| Formula | Space group | Functional | Result |
|---|---|---|---|
| Ca3Er2PuN6 | C2/m | DFT-r2SCAN | Pu site magnetic moment without 4f moments 2.34 μB |
| ErPaV2O8 | I-4 | DFT-r2SCAN | Pa site magnetic moment without 4f moments 0.14 μB |
| Pm2MnCl8 | C2/m | r2SCAN+U+rVV10 | Mn site magnetic moment without 4f moments 4.51 μB |
| ErFe2Ge2 | I4/mmm | DFT-r2SCAN | Fe site magnetic moment without 4f moments 2.75 μB; Ge site magnetic moment without 4f moments -0.05 μB |
| Cs2HoNp3O12 | R-3m | DFT-r2SCAN | Np site magnetic moment without 4f moments 0.63 μB |
| NdCo9Si4 | I4/mcm | DFT-r2SCAN | Nd site magnetic moment without 4f moments -0.06 μB; Si site magnetic moment without 4f moments -0.05 μB |
| TbCr3(BO3)4 | R32 | r2SCAN+U | Cr site magnetic moment without 4f moments 2.44 μB |
| NdCo9Si2 | I41/amd | DFT-r2SCAN | Nd site magnetic moment without 4f moments -0.18 μB; Si site magnetic moment without 4f moments -0.08 μB |
| Ho5NiSb2 | Pnma | r2SCAN+rVV10 | Ni site magnetic moment without 4f moments 0.11 μB |
| DyFe2B2 | I4/mmm | DFT-r2SCAN | Dy site magnetic moment without 4f moments -0.07 μB; Fe site magnetic moment without 4f moments 1.71 μB; B site magnetic moment without 4f moments -0.14 μB |
| HoCrO4 | I4122 | r2SCAN+U | Cr site magnetic moment without 4f moments 0.80 μB |
| Sr3Pm2PuN6 | C2/m | DFT-r2SCAN | Pu site magnetic moment without 4f moments 2.46 μB |
| Sr2HoMoO6 | P21/c | r2SCAN+U | Mo site magnetic moment without 4f moments 0.54 μB |
| ErPa4O10 | I4/m | DFT-r2SCAN | Pa site magnetic moment without 4f moments 0.57 μB |
| Rb3Tm2PuS6 | C2/m | r2SCAN+rVV10 | Pu site magnetic moment without 4f moments 4.72 μB |
| Ho2NiB4O10 | P21/c | r2SCAN+U | Ni site magnetic moment without 4f moments 1.67 μB |
| perovskite NdNiO3 | Pnma | r2SCAN+U | Ni site magnetic moment without 4f moments 1.18 μB |
| TbCuB5O10 | Ibam | DFT-r2SCAN | Cu site magnetic moment without 4f moments 0.71 μB |
| Cs3SmU2S6 | C2/m | r2SCAN+rVV10 | Sm site magnetic moment without 4f moments 0.05 μB; U site magnetic moment without 4f moments 2.55 μB |
| HoHg2 | P6/mmm | DFT-r2SCAN | Ho site magnetic moment without 4f moments 0.11 μB |
| Tm3Co11B4 | P6/mmm | DFT-r2SCAN | B site magnetic moment without 4f moments -0.03 μB |
| TmFe4B | P6/mmm | DFT-r2SCAN | B site magnetic moment without 4f moments -0.19 μB |
| hcp Ho | - | DFT-r2SCAN | Ho site magnetic moment without 4f moments 0.34 μB |
| PrCu3Ru4O12 | Im-3 | DFT-r2SCAN | Cu site magnetic moment without 4f moments -0.42 μB; Ru site magnetic moment without 4f moments 0.83 μB; O site magnetic moment without 4f moments 0.07 μB |